According to DFT-HSE06, C4Nb3Zr3 [C2] has a density of states within about 0.2 eV of the Fermi energy of 0.491 states/eV per atom.
According to DFT-r2SCAN, BiF6Ga [R-3] ((11-20) in-plane biaxial strain of -1%) has a softest optical mode frequency at q = 0 (negative if unstable) of 104.0 1/cm.
According to PET-MAD-S 1.6 (machine-learned potential), CaSnTe2 [P4/mmm] has an E_form of -1.10 eV per atom.
At the PET-OMat-S (machine-learned potential) level, Cu3Hg2Ti [P-3m1] shows a G_H of 17.87 GPa, a polycrystalline Young's modulus (Hill) of 50.55 GPa, an elastic tensor component C11 of 150.6 GPa, an elastic tensor component C12 of 87.64 GPa, an elastic tensor component C13 of 62.73 GPa and an elastic tensor component C33 of 156.4 GPa.